## MgV(CO3)2 [R-3], at 300 K
r²SCAN+U results
force from third-order IFCs as % of that from second-order IFCs at classical thermal displacements: 12
percentage of the inverse lifetime of heat-carrying phonons due to four-phonon collisions: 9
percent of lattice heat conduction due to interband phonon tunneling: 1

## ordered CdTe₀.₂₅Se₀.₇₅ [Pmm2], electron transport
r²SCAN with spin–orbit coupling results
Seebeck coefficient S at T = 300 K and doping concentration 1e+18 cm⁻³: -197 μV K⁻¹
Seebeck coefficient S at T = 300 K and doping concentration 1e+19 cm⁻³: -65 μV K⁻¹

## AlB2-type HfB₂, electron transport
r²SCAN with spin–orbit coupling results
remark: The undoped crystal's own electrons and holes change the coefficient by 10 μV/K or more up to 10²¹ per cm³ at 300 K, up to 10²¹ at 600 K and up to 10²¹ at 900 K, and the second set's often at heavier doping and lower temperature too. Those values hang on the overlap, and on giving electrons and holes the same relaxation time. r2SCAN can close a real gap. HSE06 gives these bands no gap
maximum power factor divided by relaxation time at 300 K: 5.1 ×10¹⁰ W/(m K² s)
maximum power factor divided by relaxation time at 600 K: 21 ×10¹⁰ W/(m K² s)
maximum power factor divided by relaxation time at 900 K: 45 ×10¹⁰ W/(m K² s)

## Bi₂S₃ [R3̄m], at 300 K
r²SCAN+rVV10 results
intragrain lattice thermal conductivity along a for a grain size of 100 nm: 2.6 W m⁻¹ K⁻¹
b-axis κph within one 100 nm crystallite: 2.6 W m⁻¹ K⁻¹
lattice thermal conductivity κL of an individual 100 nm crystallite along the c axis: 0.56 W m⁻¹ K⁻¹